Calculated properties

Formula & Space group & Case & Functional & Remark & Result \\
\hline
bare C54-TiSi2(001) & - & intact adsorbed SiH3Cl, coverage 0.64 per nm² & r2SCAN on r2SCAN+rVV10 geometries & the thin slab distorts; the surface is metastable, as it has a lower form; at best metastable, as a reacted form is lower & work function of the adsorbate-covered surface 4.36 eV \\
decomposition of SiH2Cl2* to SiHCl2* and H* on the Sc/Si-terminated (010) surface of ScSi indexed with c < a < b & - & - & harmonic transition-state theory on RPBE//rev-vdW-DF2 & a much lower path may exist; it probably has a faster way to split; DFT didn't follow the whole path; a reactant or product has no intact minimum & log10(k1/s⁻¹), forward step, T = 200 °C -4.4; log10(k1/s⁻¹), forward step, T = 300 °C -1.4; log10(k1/s⁻¹), forward step, T = 400 °C 0.7; log10 of the reaction probability per gas-surface collision at 300 °C -3.9 \\
calcium-doped ZnS, rocksalt phase, doping level 41.7% of cation sites & - & σ = 0, single SQS configuration, Zn28Ca20S48 & r2SCAN+rVV10 & - & effective coordination number (ECN) of Zn 4.4; mean bond length at Zn sites 2.451 Å; effective coordination number (ECN) of Ca 5.8; mean bond length at Ca sites 2.785 Å; effective coordination number (ECN) of S 4.4; mean bond length at S sites 2.551 Å \\
amorphous Ir35Ti65 & - & melt-quenched & r2SCAN on PBEsol geometries & a learned potential made the glass & DOS at EF 0.95 states/(eV atom) \\
(111)-oriented TiN with O on every N site of the next growth layer and H attached to one of every three such O atoms & - & N atom (in C12H35HfN4; bonded to H, 2 C and Hf; donating an H bond to O; one of 3 alike) of reacted Hf(NEtMe)4 (turned into C12H35HfN4 (with H3 from the slab, on O)), surface concentration Γ = 0.62 nm⁻² & r2SCAN ΔSCF on r2SCAN+rVV10 geometries & not checked against measurements; an idealized termination; other products may be lower & initial-state part of the N 1s shift (relative to N bonded to 2 C and Hf in gaseous Hf(NEtMe)4, after adding the adsorbate-free surface's work function) 2.83 eV \\
hydroxylated monoclinic ZrO2(001) surface (7.5 bridging OH/nm²) & - & C atom (in C9H24N3Zr; bonded to 3 H and N; one of 3 alike) of the adsorbed product of the step O-H* + Zr(NEtMe)4 → O-Zr(NEtMe)3* + HNEtMe, surface concentration Γ = 0.93 nm⁻² & HSE06 ΔSCF on r2SCAN+rVV10 geometries & its lab check passed, but had no case like this; the product may have lower forms & C 1s binding energy (referenced to the vacuum level of the adsorbate-free surface, calibrated to one measured line) 290.19 eV \\
(V_O + 2F) defect near the interface of Si4O5N2 with the Si(001) substrate & - & 0.3 Å deep in a-Si4O5N2, measured from interface 1 & TASK & one site in one model; shallow levels aren't counted; its depth differs with its charge & single stable charge state over the full range of EF in the Si gap 0.00 e \\
SnSSe (Se/Sn/S, bottom to top) atop monolayer SnS2, AbC AcB stacking & - & site order bottom to top, uppercase = anion, coherently strained layers & optB86b-vdW & not checked against measurements & electrostatic potential of the top vacuum region relative to the bottom one -211.5 mV; interlayer shear mode of rigid layers 20.1 cm^-1; interlayer breathing mode frequency in the rigid-layer approximation 30.4 cm^-1 \\
hydroxylated anatase TiO2(001) at a terminal OH coverage of 4.7 nm⁻² & - & surface Ti atom (bonded to 5 O, and to N of the adsorbate; 1.6 Å below the adsorbate-free surface's top heavy atom) beside intact adsorbed HNMe2, surface concentration Γ = 0.78 nm⁻² & r2SCAN ΔSCF on r2SCAN+rVV10 geometries & the real surface's full reconstruction is left out; at best metastable, as a reacted form is lower; less sure for a transition metal in a compound & binding energy offset of the titanium 2p3/2 photoemission peak from the substrate's own peak -0.16 eV; initial-state term of ΔEB(Ti 2p3/2) relative to the substrate line -0.28 eV; core-hole screening contribution to the Ti 2p3/2 BE shift relative to the substrate signal 0.12 eV \\
amorphous In-Ga-O with In:Ga = 1:2 & - & O atom (bonded to 1 In and 2 Ga; 3.09 Å from the defect) at interstitial H (charge -1; as a hydroxyl; nearest metals Ga at 2.4 Å, Ga at 2.5 Å, Ga at 2.8 Å, In at 2.9 Å and In at 3.2 Å) & LAK on r2SCAN geometries & such values missed their lab check; a learned potential made the glass; metals trap two of the electrons, and in HSE06 such forms are almost never as stable as charge +1; includes a lasting rearrangement of the glass & C_Q (e²qQ/h) of ¹⁷O 4.82 MHz \\
rutile SnO2 & P42/mnm, tetragonal & Al-on-Sn substitution adjacent to an In-on-Sn substitution, charge -1, spin 1/2, about Cs symmetry, nucleus: Sn with 6 O at 2.02 to 2.11 Å, 3.72 Å from the atom with the most spin & DD-PBE0 on HSE06 geometries & - & Voronoi atomic spin population ρ 0.000 electrons \\
CH2OH adsorbed on Ir(211) precovered with 1.6 (EtCp) per nm² & - & 1.82 nm² cell & r2SCAN+rVV10//rev-vdW-DF2 & the same calculation in rev-vdW-DF2 missed its lab check on clean surfaces; an adsorbed state may be short-lived; the clean surface's cell may differ in width & change in E_ads with respect to the pristine surface (positive = less strongly bound) 0.24 eV \\
non-crystalline ZrSiO4 & - & reaction Zr-O + NH3 → Zr-NH2 + H-O of one molecule with one Zr-O bond, for one 2.24 Å Zr–O linkage taken as typical, its attacked Zr having 6 bonds to O and its outgoing O having 1 to Si and 2 to Zr, at 106° and 129° to the linkage & rev-vdW-DF2 on r2SCAN+rVV10 geometries & barely checked against measurements; a learned potential made the glass; other bonds change too; probably about 0.2 eV too low, to judge by coupled cluster on molecules; the search is unsure in glasses with a metal; the attacked bond doesn't fully break & saddle-point energy (isolated molecule + pristine glass taken as zero) 2.42 eV \\
(Sc, V) co-doped rutile TiO2 with 1 Sc and 1 V on Ti sites in 16 formula units & - & Cm symmetry, lowest in energy of the configurations tested, zero-stress cell, axes as in ideal rutile (a ≤ b), single domain at constant strain and 0 K & DFT-PBEsol & the same calculation in r2SCAN+rVV10 missed its lab check; the cell is polar, so this may be a frozen ferroelectric's response; undoped rutile TiO2 comes out much too soft & differential permittivity along c averaged over fields from −1 to +1 MV/cm 272; change in c-axis polarization on applying 1 MV/cm along c with the stiffer polarity 20.11 μC/cm2; electrostatic energy density stored under a c-axis field of 1 MV/cm in the stiffer sense 8.50 J/cm³; dielectric polarization induced by a c-axis bias of 1 MV/cm of the softer polarity 27.87 μC/cm2; volumetric energy density stored on charging to 1 MV/cm along c with the softer bias polarity 11.02 J/cm³ \\
gas-phase reaction Ru(C2H5)Cp(CO)2 + HOSiH2OSiH2OH → Ru(OSiH2OSiH2OH)Cp(CO)2 + C2H6 & - & path: proton relay through the neighboring OH; second reactant: a molecular model of a pair of neighbouring silanols; surface modeled: silica & r2SCAN-D4 on a saddle from the learned potential OrbMol-v2 & not checked against measurements; DFT didn't confirm this saddle; the direct proton transfer may be lower & Eel(TS) − Eel(separated reactants) for singlet step 2 of 2 139.9 kJ mol⁻¹ \\
amorphous In-Ga-O with In:Ga = 2:1 & - & O atom (bonded to 2 In and 2 Ga; 2.88 Å from the defect) at interstitial H (charge -1; as a hydroxyl; nearest metals Ga at 2.5 Å, In at 2.7 Å, In at 2.8 Å, In at 3.0 Å and In at 3.1 Å) & LAK on r2SCAN geometries & such values missed their lab check; a learned potential made the glass; it may ionize in a larger cell; metals trap two of the electrons, and in HSE06 such forms are almost never as stable as charge +1; includes a lasting rearrangement of the glass & C_Q (e²qQ/h) of ¹⁷O 1.89 MHz \\
cubic In2O3 & - & Se-on-O substitution, q = +4, Se displaced from the lattice site on relaxation, similar to a vacancy–interstitial complex, without phonon–carrier scattering & PBEsol (partly with r2SCAN force constants) + T-matrix and Boltzmann transport & the same calculation in r2SCAN missed its lab check on dopants that give free carriers; the defect's scattering is probably a little low; rough, as it's largely extrapolated to long waves & phonon heat conductivity for 1 × 10²¹ defects per cubic centimeter at 300 K 3.19 W m⁻¹ K⁻¹ \\
shorted capacitor of polar (Pca21) Hf0.5Zr0.5O2 (001) on Ti-ended TiN(111) and under Pd(111) & - & 8 cation planes thick, ordered alloy, rock-salt TiN and fcc Pd strained to fit the film, abrupt single-domain model, polarization counted from cubic fluorite, polarized away from the top interface & PBEsol on r2SCAN+rVV10 geometries & the same calculation in HSE06 missed its lab check; the top electrode is strained by up to 5.4%; the film became distorted at an interface & electron Schottky barrier height with polarization pointing away from the interface 1.86 eV; electron injection barrier at the electrode to which the polarization points 0.33 eV; Schottky barrier for holes ΦBp (P away from the contact) 2.11 eV; EF − EV at the interface that the polarisation points towards 3.65 eV \\
the reactant complex of the gas-phase protolysis Ta(CH3O)2(CH3)Cl2 + CH3OH → Ta(CH3O)3Cl2 + CH4 & - & singlet & PBE0-D3(BJ)//ωB97X-D3(BJ) & not checked against measurements & 298 K enthalpy referenced to the isolated reactants -46.0 kJ mol⁻¹ \\
3C-GaP & - & As-on-Ga substitution, lowest-energy configuration for each charge state & DFT-HSE06 & the same atoms are lower as another defect; not checked against measurements & variation in defect formation energy with Fermi level at the top of the valence band, charge state +2, isotropic volume change of -1.5% 34 meV; variation in defect formation energy with Fermi level at the top of the valence band, charge state +2, isotropic volume change of +1.5% -33 meV; strain-induced shift in formation energy under -2% in-plane biaxial strain on (001), q = +2, EF = E_VBM 209 meV; strain-induced shift in formation energy under +2% in-plane biaxial strain on (001), q = +2, EF = E_VBM 219 meV; formation energy change ΔE_form at the VBM for defect charge +2 (uniaxial stress ∥ [110], -1% strain) 132 meV; formation energy change ΔE_form at the VBM for defect charge +2 (uniaxial stress ∥ [110], +1% strain) 54 meV \\
sinoite (Si2N2O) & - & antisite N on the O sublattice adjacent to an O-site vacancy, lowest-energy configuration for each charge state & DFT-HSE06 & the supercell may bias an open shell's anisotropy; a charge isn't stable at this strain; not checked against measurements & ΔEf (q = 0) at a hydrostatic volume change ΔV/V0 = +1.5% 78 meV; formation energy at +2% (001) biaxial strain relative to the unstrained crystal, q = 0 261 meV; change in defect formation energy at +1% strain under uniaxial stress along [100], charge state 0 123 meV \\
4H-SiC(0001) with a full H monolayer on the surface Si atoms, after 1.0 nm⁻² of the H have been replaced by I & - & reaction H(surface) + HI(g) → I(surface) + H2(g), 0.98 nm² slab cell & RPBE//r2SCAN+rVV10 & r2SCAN+rVV10 missed its lab check on metals; on the hexagonally stacked one of this polytype's two terraces & mean energy change of the reaction on going from zero to this coverage -0.40 eV \\
amorphous SiO2 capped with amorphous HfO2 & - & O atom (bonded to 1 Si at 1.63 Å and 2 Hf at 2.15 to 2.17 Å; 4.7 Å from the defect's centre; 0.2 Å into the amorphous SiO2 from the interface) at an O vacancy with added 2 F (charge 0; 0.8 Å into the amorphous HfO2 from the interface) in a stack & r2SCAN ΔSCF on HSE06 geometries & atoms' shifts narrowly missed their lab check; one small model of the interface; includes a wider rearrangement of the stack; includes this model's interface dipole & O 1s CLS vs. mean BE inside defect-free a-HfO2 1.06 eV \\
the aqueous cleavage of the Zn-O bond of Zn(OH)(H2O)2-OZn(OH)(H2O)2 (a cluster model of an oxide of In, Ga, Zn or Sn, such as IGZO or ITO) by NH2OH (by its O) & - & 3 further explicit waters, etchant at 1 mol/L, an alternative to the lowest path found, a path on which the metal first binds the new group & ωB97M-V/SMD//B3LYP-D4 & this method missed its lab check; the metal has fewer neighbors than in many solids, so may react far more easily than its film; the metal may hold too few waters; ωB97M-V's barriers on metals are below measured ones; forms with a further bridge, which can be much lower, were left out & Gibbs free energy barrier at 25 °C (largest rise from the reactants or any preceding minimum) 36.2 kJ mol⁻¹ \\